DFT results

When LaPbO2Cl (space group I4mm) is calculated with HSE, the lattice parameter a is 4.046 Å, the lattice parameter c is 13.23 Å, the crystal density is 6.340 g/cm³ and the average nearest-neighbor distance is 2.527 Å.

We ran r2SCAN+D4 on ordered MgSe0.4Te0.6 (space group I-4m2) (on the lattice of Mg5S2Te3) and found that its calculated minimum direct band gap is 3.183 eV.

We ran r²SCAN on Ti2N (dititanium nitride) (space group P-31m) and found that its crystal density is 4.989 g/cm³, its average nearest-neighbor distance is 2.085 Å, its lattice parameter a is 5.160 Å, its lattice parameter c is 4.752 Å and its mean Ti-site bond distance (CN = 3) is 2.088 Å. In the lab, Ti2N (P42/mnm) shows a density of 4.91 g/cm³ (X-ray density).

When Rb2NaAlH6 (space group Fm-3m) is calculated with LDA, the calculated band gap is 1.86 eV.

When WPt2Ni (space group P4/mmm) is calculated with WC (remark: doubtful: the smearing may have much effect on the result), the max. atomic spin moment ms is 0.000 μ_B.

When TaNbCo4Al6 (space group I4/mmm) is calculated with PET-OMat-S (machine-learned potential), the Hill-averaged shear modulus GH is 95.71 GPa, the VRH Young's modulus is 240.3 GPa, the c11 is 281.2 GPa, the c12 is 92.46 GPa, the c13 is 123.9 GPa and the c33 is 232.9 GPa.

We ran PET-OMAD-S (machine-learned potential) on ordered In0.2Al0.8Sb (space group Imm2) (+3% biaxial strain in the (001) plane, other dimensions held) and found that its E(ε) − E(0) is 17.28 meV/atom and its avg. in-plane stress (+ = tension) is 2.878 GPa.

When epsilon-InSe (space group P-6m2) (+2.25% shear strain between [1-100] and [0001]) is calculated with rVV10, the E(ε) − E(0) is 0.462 meV/atom and the shear stress is 0.215 GPa.